Rb2PoBr6 (I4/m) | SG4 | electron effective mass: 0.58 electron masses
ZnInTlSiTe4 (I222, No. 23) | DFT-r2SCAN | electron effective mass: 0.46 electron masses
CdK2Cs2P2 (R-3m, No. 166) | SCAN+rVV10 | electron effective mass: 0.31 electron masses
Rb2K2Na4Se3S (I4mm) | r²SCAN+D4 | electron effective mass: 0.28 electron masses